Computed values

Li4Co3OF8 (Cm) was studied in r²SCAN, where its average volume per atom equals 9.4 Å^3/atom.
Within EAM (force field), MgAg2 (Immm) (uniaxial strain ∥ [001]: -1.5%) (remark: doubtful: it relaxed to a cell whose proportions differ from the given one's by over 8%) is found to have an average volume per atom of 18.6 Å^3/atom.
Within GGA-PBE, Cu2ZrSb2 (P-3m1) is found to have a calculated band gap of 0.00 eV.
A 2D sheet of MoTe2 (in-plane ε_xx = ε_yy = -1%) was studied in GGA-PBE (remark: doubtful), where its m_e* equals 0.61 m0.
Within revPBE, MgBNi3 (Pm-3m) is found to have an E_form of -0.26 eV/atom.
Within GGA-PBE, LiPtInGa (F-43m) is found to have an average volume per atom of 16.7 Å^3/atom.
Mg3Cd5O8 (Pm) was studied in GGA-PBE, where its directionally averaged hole effective mass (harmonic mean) equals 0.523 m0.
ordered Ge0.75Si0.25O2 (R-3) ((0001)-plane biaxial strain: +1.2%) was studied in GGA-PBEsol, where its average volume per atom equals 8.5 Å^3/atom.
HfNbN2 (Cm) (-1% biaxial strain in the (001) plane) was studied in GGA-PBEsol, where its calculated band gap equals 0.00 eV.
Within GGA-PBE, La2FeSiO6 (P-1) (remark: not the ground state) is found to have an average volume per atom of 11.6 Å^3/atom.
La3Y3TaNbO14 (P1) ((001) in-plane biaxial strain of +1.6%, no out-of-plane cell relaxation) was studied in GGA-PBEsol, where its directionally averaged hole effective mass (harmonic mean) equals 1.968 m0, its strain energy equals 5.421 meV/atom and its mean in-plane stress σ_∥ (positive = tensile) equals 4.108 GPa.
Within GGA-PBEsol, GeSiC2 (P3m1) is found to have an E_form of 0.08 eV/atom.